DFT results

| Compound | Symmetry | Case | Theory | Remark | Theoretical bandgap energy [eV] |
|---|---|---|---|---|---|
| Al-Zn compound AlZn | #8 | - | BEEF-vdW | - | 0.00 |
| MnGaGe | P4/nmm | -2.4% biaxial strain in the (100) plane | PBEsol+DMFT | - | 0.00 |
| NaH2N | P-421m | - | DD-RSH-CAM | - | 6.12 |
| barium cobalt antimonide (BaCo2Sb2) | #139 | on the lattice of BaRh2Sb2 | HISS | doubtful: the cell isn't fully relaxed | 0.00 |
| GeO | #44 | at 2 GPa | rVV10 | - | 1.74 |
| tantalum titanium tungsten silicide (Ta2TiWSi4) | #25 | - | optB86b-vdW | - | 0.00 |
| K2ZnSiS4 | I-4 | - | GGA-PBEsol | - | 3.21 |
| Ga3AsSb2 | #156 | at 4 GPa | HSE | doubtful | 0.21 |